Calculated properties

ligand redistribution Hf(CH3)2Cl2(g) + Al(CH3)3(g) → Hf(CH3)3Cl(g) + Al(CH3)2Cl(g) by ωB97X-D3(BJ) → bond length r(Hf–Cl) (reactant 1, reacting bond) 2.34 Å, Mayer bond index for the Hf-Cl bond that reacts in the first reactant 1.10, Hirshfeld partial charge on the Hf atom of the first reactant 0.72 e, internuclear distance of the reacting Al–C bond in the second reactant 1.96 Å, Mayer bond order of the reacting Al-C bond in the second reactant 1.05, Hirshfeld partial charge on the Al atom of the second reactant 0.59 e
the gas-phase reaction HfCp2Cl2 + Si(NH2)4 → Hf(NH2)Cp2Cl + SiCl(NH2)3, second reactant: a molecular model of an amino group; surface modeled: silicon nitride by ωB97X-D3(BJ) → bond length r(Hf–Cl) (reactant 1, reacting bond) 2.41 Å, Mayer bond index for the Hf-Cl bond that reacts in the first reactant 1.03, Hirshfeld partial charge on the Hf atom of the first reactant 0.51 e, internuclear distance of the reacting Si–N bond in the second reactant 1.72 Å, Mayer bond order of the reacting Si-N bond in the second reactant 1.18, Hirshfeld partial charge on the Si atom of the second reactant 0.46 e